DFT results

reaction Ru(C₂H₄)(CO)₄(g) + e⁻ → Ru(CO)₄(g) + C₂H₄⁺(g) + 2e⁻ by B2GP-PLYP-D3(BJ)//ωB97X-D3(BJ) (remark: not checked against measurements) => thermochemical threshold energy at 0 K 11.53 eV
reaction WF₂(NH₂)(g) + e⁻ → WF₂(g) + NH₂⁺(g) + 2e⁻ by ωB97M-V//ωB97X-D3(BJ) (remark: not checked against measurements; a ground state's spin is unsure) => thermochemical threshold energy at 0 K 14.83 eV
the gas-phase ion-pair formation e⁻ + InClBr2 → InBr2⁺ + Cl⁻ + e⁻ by ωB97M-V//ωB97X-D3(BJ) (remark: not checked against measurements) => thermochemical threshold energy at 0 K 7.87 eV
the gas-phase dissociative electron attachment e⁻ + Si(GeH3)F3 → SiF3⁻ + GeH3 by B2GP-PLYP-D3(BJ)//ωB97X-D3(BJ) (remark: not checked against measurements) => thermochemical threshold energy at 0 K 1.09 eV
gas-phase dissociative electron attachment e⁻ + IrCp(PH3) → IrCp⁻ + PH3 by B2GP-PLYP-D3(BJ)//ωB97X-D3(BJ) (remark: not checked against measurements) => thermochemical threshold energy at 0 K 1.41 eV
gas-phase dissociative electron attachment e⁻ + Hacac → CH3C(CH)OH + CH3CO⁻, parent molecule: acetylacetone (enol) by ωB97M-V//ωB97X-D3(BJ) (remark: not checked against measurements) => thermochemical threshold energy at 0 K 4.34 eV
gas-phase dissociative electron attachment e⁻ + Si(vinyl)Cl3 → Si(vinyl)Cl2⁻ + Cl by ωB97M-V//ωB97X-D3(BJ) (remark: not checked against measurements) => thermochemical threshold energy at 0 K 2.42 eV
the gas-phase ion-pair formation e⁻ + AlF2Cl → AlFCl⁺ + F⁻ + e⁻ by r2SCAN-D4//ωB97X-D3(BJ) (remark: not checked against measurements) => thermochemical threshold energy at 0 K 11.53 eV
production of SiH₃⁻ plus Rh(CO)₃ by dissociative attachment of a free electron to vapor-phase Rh(SiH₃)(CO)₃ by B2GP-PLYP-D3(BJ)//ωB97X-D3(BJ) (remark: not checked against measurements) => thermochemical threshold energy at 0 K 1.71 eV
gas-phase dissociative ionization e⁻ + Nb(NtBu)(OH)3 → Nb(OH)3⁺ + NtBu + 2 e⁻ by PBE0-D3(BJ)//ωB97X-D3(BJ) (remark: not checked against measurements) => thermochemical threshold energy at 0 K 11.85 eV
gas-phase ion-pair formation e⁻ + ZrCp(NMe2)3 → ZrCp(NMe2)2⁺ + NMe2⁻ + e⁻ by PBE0-D3(BJ)//ωB97X-D3(BJ) (remark: not checked against measurements) => thermochemical threshold energy at 0 K 8.22 eV
the gas-phase dissociative ionization e⁻ + CoO2 → CoO⁺ + O + 2 e⁻ by B2GP-PLYP-D3(BJ)//ωB97X-D3(BJ) (remark: not checked against measurements; a ground state's spin is unsure) => thermochemical threshold energy at 0 K 12.04 eV
the gas-phase dissociative ionization e⁻ + InMe(OMe) → InMe⁺ + OCH3 + 2 e⁻ by PBE0-D3(BJ)//ωB97X-D3(BJ) (remark: not checked against measurements) => thermochemical threshold energy at 0 K 9.05 eV
dissociation of an isolated HOI molecule into IO and H⁻ upon capture of a free electron by CCSD(T)//ωB97X-D3(BJ) (remark: not checked against measurements) => thermochemical threshold energy at 0 K 3.41 eV
gas-phase dissociative electron attachment e⁻ + TiF4(SMe2) → TiF4⁻ + Me2S by r2SCAN-D4//ωB97X-D3(BJ) (remark: not checked against measurements) => thermochemical threshold energy at 0 K -0.57 eV
process FeH₂(CO)(g) + e⁻ → FeH(CO)(g) + H⁺(g) + 2e⁻ by ωB97M-V//ωB97X-D3(BJ) (remark: not checked against measurements; a ground state's spin is unsure) => thermochemical threshold energy at 0 K 15.42 eV
dissociation of an isolated InOF molecule into InO and F⁻ upon capture of a free electron by B2GP-PLYP-D3(BJ)//ωB97X-D3(BJ) (remark: not checked against measurements) => thermochemical threshold energy at 0 K 0.70 eV
gas-phase dissociative electron attachment e⁻ + MnCpF → MnF + Cp⁻ by PBE0-D3(BJ)//ωB97X-D3(BJ) (remark: not checked against measurements) => thermochemical threshold energy at 0 K 1.45 eV
the gas-phase dissociative ionization e⁻ + In(OSiH3) → In⁺ + SiH3O + 2 e⁻ by CCSD(T)//ωB97X-D3(BJ) (remark: not checked against measurements) => thermochemical threshold energy at 0 K 10.26 eV
gas-phase dissociative ionization e⁻ + AlMe2(OtBu) → AlMe2⁺ + OtBu + 2 e⁻ by PBE0-D3(BJ)//ωB97X-D3(BJ) (remark: not checked against measurements) => thermochemical threshold energy at 0 K 11.01 eV
dissociation of an isolated RuH₂F₂ molecule into RuHF₂ and H⁻ upon capture of a free electron by B2GP-PLYP-D3(BJ)//ωB97X-D3(BJ) (remark: not checked against measurements) => thermochemical threshold energy at 0 K 1.84 eV
gas-phase dissociative ionization e⁻ + Al(NEt2)3 → Al(NEt2)2⁺ + NEt2 + 2 e⁻ by PBE0-D3(BJ)//ωB97X-D3(BJ) (remark: not checked against measurements) => thermochemical threshold energy at 0 K 9.22 eV
dissociation of an isolated CFClBrI molecule into CFClBr and I⁻ upon capture of a free electron by ωB97M-V//ωB97X-D3(BJ) (remark: not checked against measurements) => thermochemical threshold energy at 0 K -1.11 eV
dissociative electron ionisation of an isolated RhF(OH) molecule into RhF⁺, neutral OH and 2 outgoing electrons by CCSD(T)//ωB97X-D3(BJ) (remark: not checked against measurements) => thermochemical threshold energy at 0 K 12.61 eV
process SbHF(g) + e⁻ → SbF(g) + H⁺(g) + 2e⁻ by CCSD(T)//ωB97X-D3(BJ) (remark: not checked against measurements) => thermochemical threshold energy at 0 K 16.13 eV
the gas-phase dissociative electron attachment e⁻ + PhOMe → OPh + CH3⁻, parent molecule: anisole by B2GP-PLYP-D3(BJ)//ωB97X-D3(BJ) (remark: not checked against measurements; spin-contaminated) => thermochemical threshold energy at 0 K 2.87 eV
gas-phase dissociative electron attachment e⁻ + Si(OMe)3(OiPr) → Si(OMe)2(OiPr)⁻ + OCH3 by ωB97M-V//ωB97X-D3(BJ) (remark: not checked against measurements) => thermochemical threshold energy at 0 K 3.79 eV
gas-phase ion-pair dissociation e⁻ + GeFBr → GeBr⁺ + F⁻ + e⁻ by ωB97M-V//ωB97X-D3(BJ) (remark: not checked against measurements) => thermochemical threshold energy at 0 K 9.29 eV
process IrOBr₃(g) + e⁻ → IrBr₃(g) + O⁺(g) + 2e⁻ by r2SCAN-D4//ωB97X-D3(BJ) (remark: not checked against measurements) => thermochemical threshold energy at 0 K 18.01 eV
dissociative electron attachment to gas-phase MoCl₃Br₂ yielding MoCl₃Br⁻ + Br by ωB97M-V//ωB97X-D3(BJ) (remark: not checked against measurements; unsure, as CCSD(T) disagrees) => thermochemical threshold energy at 0 K -1.97 eV
gas-phase dissociative electron attachment e⁻ + GaMePh → GaMe + Ph⁻ by r2SCAN-D4//ωB97X-D3(BJ) (remark: not checked against measurements) => thermochemical threshold energy at 0 K 1.00 eV
dissociation of an isolated RuOF molecule into RuO and F⁻ upon capture of a free electron by PBE0-D3(BJ)//ωB97X-D3(BJ) (remark: not checked against measurements; a ground state's spin is unsure) => thermochemical threshold energy at 0 K 1.19 eV